First-principles data

amorphous Ga-Zn-O with Ga:Zn = 1:1, O atom (bonded to 1 Ga and 2 Zn; 3.02 Å from the defect) at an O vacancy holding one H (charge +1; as H on metal; the missing O was bonded to 2 Ga and 1 Zn; nearest metals Ga at 1.8 Å, Zn at 2.0 Å, Ga at 2.8 Å, Ga at 3.5 Å and Ga at 3.6 Å) by r²SCAN (remark: such values missed their lab check; a learned potential made the glass; the sign means little, as η is near 1) => quadrupole coupling C_Q of ¹⁷O 4.93 MHz, field-gradient asymmetry η 0.95
amorphous In-Zn-O with In:Zn = 1:5, O atom (bonded to 5 Zn; to 4 Zn without the defect; 2.98 Å from the defect) at an O vacancy (charge +2; the missing O was bonded to 4 Zn; nearest metals Zn at 2.1 Å, Zn at 2.4 Å, Zn at 2.5 Å, Zn at 3.1 Å and Zn at 3.2 Å) by r²SCAN (remark: such values missed their lab check; a learned potential made the glass; includes a lasting rearrangement of the glass) => quadrupole coupling C_Q of ¹⁷O -1.26 MHz, field-gradient asymmetry η 0.83
amorphous 1:1:2 indium-gallium-zinc oxide, O atom (bonded to 1 In, 1 Ga and 2 Zn; 3.23 Å from the defect) at interstitial H (charge +1; as a hydroxyl; nearest metals Zn at 2.4 Å, Zn at 2.6 Å, Zn at 2.8 Å, Ga at 2.9 Å and In at 3.0 Å) by LAK on r2SCAN geometries (remark: such values missed their lab check; a learned potential made the glass; includes a lasting rearrangement of the glass) => quadrupole coupling C_Q of ¹⁷O 3.81 MHz
amorphous In-Ga-O with In:Ga = 3:1, O atom (bonded to 3 Ga; to 4 Ga without the defect; 3.72 Å from the defect) at interstitial H (charge -1; as a hydroxyl; nearest metals Ga at 2.4 Å, In at 2.6 Å, In at 2.7 Å, In at 2.8 Å and In at 2.9 Å) by HSE06 on r2SCAN geometries (remark: such values missed their lab check; a learned potential made the glass; metals trap two of the electrons, and in HSE06 such forms are almost never as stable as charge +1; includes a lasting rearrangement of the glass) => quadrupole coupling C_Q of ¹⁷O 3.33 MHz
amorphous Ga-Zn-O with Ga:Zn = 5:1, O atom (bonded to 3 Ga and 1 Zn at 1.87 to 2.06 Å), non-defective cell, melt-quench realization 5 by LAK on r2SCAN geometries (remark: such values missed their lab check; a learned potential made the glass) => quadrupole coupling C_Q of ¹⁷O -2.58 MHz
amorphous 2:1:3 indium-gallium-zinc oxide, O atom (bonded to 1 In, 1 Ga and 2 Zn; 2.95 Å from the defect) at an O vacancy (charge 0; the missing O was bonded to 2 In and 1 Zn; nearest metals Zn at 1.3 Å, In at 2.1 Å, In at 2.2 Å, Ga at 2.9 Å and Ga at 3.0 Å) by HSE06 on r2SCAN geometries (remark: such values missed their lab check; a learned potential made the glass) => quadrupole coupling C_Q of ¹⁷O 2.05 MHz
amorphous In-Ga-O with In:Ga = 1:1, O atom (bonded to 3 In and 1 Ga; 2.90 Å from the defect) at interstitial H (charge +1; as a hydroxyl; nearest metals Ga at 2.3 Å, Ga at 2.4 Å, Ga at 2.7 Å, Ga at 2.8 Å and In at 2.9 Å) by LAK on r2SCAN geometries (remark: such values missed their lab check; a learned potential made the glass) => quadrupole coupling C_Q of ¹⁷O -1.76 MHz
amorphous In-Zn oxide (In:Zn = 5:1), O atom (bonded to 2 In and 2 Zn at 1.94 to 2.12 Å), defect-free, quenched sample 4 by r2SCAN with semicore states (remark: such values missed their lab check; a learned potential made the glass) => quadrupole coupling C_Q of ¹⁷O 2.33 MHz
amorphous-phase In₂O₃, O atom (bonded to 4 In; 3.97 Å from the defect) at an O vacancy holding one H (charge +1; as H on metal; the missing O was bonded to 4 In; nearest metals In at 1.9 Å, In at 2.2 Å, In at 2.2 Å, In at 2.7 Å and In at 3.4 Å) by HSE06 on r2SCAN geometries (remark: such values missed their lab check; a learned potential made the glass) => quadrupole coupling C_Q of ¹⁷O -1.19 MHz
amorphous Ga-Zn oxide (Ga:Zn = 1:5), O atom (bonded to 4 Zn; 3.19 Å from the defect) at interstitial H (charge +1; as a hydroxyl; nearest metals Zn at 2.4 Å, Zn at 2.5 Å, Zn at 2.6 Å, Zn at 2.8 Å and Zn at 2.8 Å) by r²SCAN (remark: such values missed their lab check; a learned potential made the glass) => quadrupole coupling C_Q of ¹⁷O 1.83 MHz, field-gradient asymmetry η 0.86
amorphous 10:1:1 indium-gallium-zinc oxide, O atom (bonded to 4 In; 2.90 Å from the defect) at an O vacancy (charge 0; the missing O was bonded to 2 In and 1 Ga; nearest metals Ga at 1.5 Å, In at 1.6 Å, In at 2.3 Å, In at 3.2 Å and In at 3.5 Å) by LAK on r2SCAN geometries (remark: such values missed their lab check; a learned potential made the glass; the sign means little, as η is near 1) => quadrupole coupling C_Q of ¹⁷O -2.41 MHz
amorphous In-Ga-O with In:Ga = 1:2, O atom (bonded to 1 In and 2 Ga; 3.06 Å from the defect) at an O vacancy (charge +2; the missing O was bonded to 2 Ga; nearest metals Ga at 1.9 Å, Ga at 2.7 Å, Ga at 2.8 Å, In at 2.8 Å and Ga at 3.1 Å) by LAK on r2SCAN geometries (remark: such values missed their lab check; a learned potential made the glass) => quadrupole coupling C_Q of ¹⁷O 4.50 MHz
amorphous In-Zn-O with In:Zn = 2:1, O atom (bonded to 2 In and 2 Zn; 3.88 Å from the defect) at an O vacancy holding one H (charge +1; as H on metal; the missing O was bonded to 1 In and 2 Zn; nearest metals Zn at 1.9 Å, In at 1.9 Å, Zn at 2.4 Å, In at 3.4 Å and In at 3.5 Å) by r²SCAN (remark: such values missed their lab check; a learned potential made the glass) => quadrupole coupling C_Q of ¹⁷O -2.25 MHz, field-gradient asymmetry η 0.83
amorphous 2:1:2 indium-gallium-zinc oxide, O atom (bonded to 1 In and 2 Ga at 1.83 to 2.15 Å), non-defective cell, melt-quench realization 7 by r2SCAN with semicore states (remark: such values missed their lab check; a learned potential made the glass) => quadrupole coupling C_Q of ¹⁷O 4.87 MHz
amorphous InGaZnO4, O atom (bonded to 1 In, 2 Ga and 1 Zn; 2.62 Å from the defect) at interstitial H (charge +1; as a hydroxyl; nearest metals Ga at 2.3 Å, In at 2.5 Å, Zn at 2.5 Å, In at 2.8 Å and In at 3.4 Å) by HSE06 on r2SCAN geometries (remark: such values missed their lab check; a learned potential made the glass; includes a lasting rearrangement of the glass) => quadrupole coupling C_Q of ¹⁷O -4.14 MHz
amorphous Ga-Zn-O with Ga:Zn = 2:1, O atom (bonded to 2 Ga and 1 Zn; 3.44 Å from the defect) at an O vacancy (charge +2; the missing O was bonded to 2 Ga and 1 Zn; nearest metals Zn at 2.4 Å, Ga at 2.5 Å, Ga at 2.8 Å, Ga at 2.9 Å and Zn at 3.3 Å) by LAK on r2SCAN geometries (remark: such values missed their lab check; a learned potential made the glass) => quadrupole coupling C_Q of ¹⁷O -3.72 MHz
amorphous 2:3:1 indium-gallium-zinc oxide, O atom (bonded to 2 Ga and 2 Zn; 2.85 Å from the defect) at interstitial H (charge -1; as a hydroxyl; nearest metals Zn at 2.4 Å, Ga at 2.6 Å, In at 2.7 Å, In at 2.8 Å and Ga at 3.0 Å) by HSE06 on r2SCAN geometries (remark: such values missed their lab check; a learned potential made the glass; it may ionize in a larger cell; metals trap two of the electrons, and in HSE06 such forms are almost never as stable as charge +1) => quadrupole coupling C_Q of ¹⁷O -1.74 MHz
amorphous-phase Ga₂O₃, O atom (bonded to 3 Ga; 3.73 Å from the defect) at an O vacancy holding one H (charge -1; as H on metal; the missing O was bonded to 3 Ga; nearest metals Ga at 1.7 Å, Ga at 1.9 Å, Ga at 2.1 Å, Ga at 3.1 Å and Ga at 3.3 Å) by HSE06 on r2SCAN geometries (remark: such values missed their lab check; a learned potential made the glass; metals trap two of the electrons; includes a lasting rearrangement of the glass) => quadrupole coupling C_Q of ¹⁷O 5.17 MHz
amorphous In-Ga-O with In:Ga = 1:5, O atom (bonded to 3 Ga; 2.78 Å from the defect) at an O vacancy (charge +2; the missing O was bonded to 3 Ga; nearest metals Ga at 1.8 Å, Ga at 2.3 Å, Ga at 2.4 Å, Ga at 2.5 Å and In at 3.5 Å) by r²SCAN (remark: such values missed their lab check; a learned potential made the glass) => quadrupole coupling C_Q of ¹⁷O 4.33 MHz, field-gradient asymmetry η 0.27
amorphous 1:4:1 indium-gallium-zinc oxide, O atom (bonded to 3 Ga and 1 Zn; to 2 Ga and 1 Zn without the defect; 3.26 Å from the defect) at an O vacancy holding two H (charge +2; as one H on metal and a hydroxyl; the missing O was bonded to 2 Ga and 1 Zn; nearest metals Ga at 1.8 Å, Ga at 1.9 Å, Zn at 2.6 Å, Ga at 2.9 Å and Ga at 3.7 Å) by LAK on r2SCAN geometries (remark: such values missed their lab check; a learned potential made the glass) => quadrupole coupling C_Q of ¹⁷O 2.18 MHz
amorphous 2:1:1 indium-gallium-zinc oxide, O atom (bonded to 2 In and 1 Zn; 3.17 Å from the defect) at an O vacancy (charge +2; the missing O was bonded to 2 In, 1 Ga and 1 Zn; nearest metals In at 2.1 Å, Ga at 2.4 Å, In at 2.7 Å, Zn at 2.7 Å and In at 3.5 Å) by r²SCAN (remark: such values missed their lab check; a learned potential made the glass) => quadrupole coupling C_Q of ¹⁷O 5.76 MHz, field-gradient asymmetry η 0.44
amorphous In-Ga-O with In:Ga = 2:1, O atom (bonded to 4 In; 3.87 Å from the defect) at an O vacancy (charge +2; the missing O was bonded to 4 In; nearest metals In at 2.3 Å, In at 2.4 Å, In at 2.5 Å, In at 2.8 Å and In at 3.0 Å) by HSE06 on r2SCAN geometries (remark: such values missed their lab check; a learned potential made the glass) => quadrupole coupling C_Q of ¹⁷O -3.01 MHz
amorphous 3:2:1 indium-gallium-zinc oxide, O atom (bonded to 1 In, 1 Ga and 2 Zn at 1.86 to 2.44 Å), non-defective cell, melt-quench realization 7 by r2SCAN with semicore states (remark: such values missed their lab check; a learned potential made the glass) => quadrupole coupling C_Q of ¹⁷O -1.64 MHz
amorphous 3:1:1 indium-gallium-zinc oxide, O atom (bonded to 1 In, 1 Ga and 1 Zn; 2.64 Å from the defect) at an O vacancy (charge 0; the missing O was bonded to 1 In and 2 Ga; nearest metals In at 1.5 Å, Ga at 1.6 Å, Ga at 2.4 Å, Zn at 2.7 Å and In at 3.4 Å) by HSE06 on r2SCAN geometries (remark: such values missed their lab check; a learned potential made the glass; the sign means little, as η is near 1) => quadrupole coupling C_Q of ¹⁷O -3.82 MHz
amorphous In-Zn-O with In:Zn = 1:3, O atom (bonded to 2 In and 2 Zn at 1.89 to 2.43 Å), non-defective cell, melt-quench realization 7 by r2SCAN with semicore states (remark: such values missed their lab check; a learned potential made the glass) => quadrupole coupling C_Q of ¹⁷O 3.48 MHz
amorphous 1:2:1 indium-gallium-zinc oxide, O atom (bonded to 1 In, 1 Ga and 2 Zn; to 1 In, 1 Ga and 1 Zn without the defect; 2.92 Å from the defect) at an O vacancy holding two H (charge +2; as one H on metal and a hydroxyl; the missing O was bonded to 2 Ga and 1 Zn; nearest metals Ga at 1.6 Å, Zn at 2.7 Å, Ga at 2.8 Å, Ga at 2.8 Å and Ga at 3.1 Å) by LAK on r2SCAN geometries (remark: such values missed their lab check; a learned potential made the glass) => quadrupole coupling C_Q of ¹⁷O -2.58 MHz
amorphous Ga-Zn-O with Ga:Zn = 1:2, O atom (bonded to 3 Ga; 2.84 Å from the defect) at an O vacancy (charge 0; the missing O was bonded to 2 Ga and 1 Zn; nearest metals Zn at 1.5 Å, Ga at 1.9 Å, Ga at 2.4 Å, Ga at 2.9 Å and Zn at 3.2 Å) by LAK on r2SCAN geometries (remark: such values missed their lab check; a learned potential made the glass; includes a lasting rearrangement of the glass) => quadrupole coupling C_Q of ¹⁷O 5.89 MHz
amorphous 5:1:3 indium-gallium-zinc oxide, O atom (bonded to 3 In and 1 Zn; 2.30 Å from the defect) at two interstitial H from a split H2 (charge 0; as one H on metal and a hydroxyl; the metals nearest to either H are Zn at 1.7 Å, Zn at 2.0 Å, In at 2.5 Å, In at 2.6 Å and In at 2.6 Å) by LAK on r2SCAN geometries (remark: such values missed their lab check; a learned potential made the glass) => quadrupole coupling C_Q of ¹⁷O 2.98 MHz
amorphous In-Ga-Zn oxide (In:Ga:Zn = 1:3:2), O atom (bonded to 2 In and 2 Ga; 3.35 Å from the defect) at an O vacancy (charge +2; the missing O was bonded to 2 Ga and 1 Zn; nearest metals Ga at 1.9 Å, Zn at 2.1 Å, Ga at 2.6 Å, Ga at 3.2 Å and Zn at 3.3 Å) by r²SCAN (remark: such values missed their lab check; a learned potential made the glass) => quadrupole coupling C_Q of ¹⁷O 3.43 MHz, field-gradient asymmetry η 0.23
amorphous In-Zn-O with In:Zn = 1:2, O atom (bonded to 1 In and 3 Zn; 2.92 Å from the defect) at an O vacancy holding two H (charge +2; as one H on metal and a hydroxyl; the missing O was bonded to 2 In and 2 Zn; nearest metals Zn at 1.9 Å, In at 2.4 Å, Zn at 2.7 Å, In at 2.7 Å and Zn at 3.1 Å) by r²SCAN (remark: such values missed their lab check; a learned potential made the glass; the sign means little, as η is near 1) => quadrupole coupling C_Q of ¹⁷O -2.22 MHz, field-gradient asymmetry η 0.97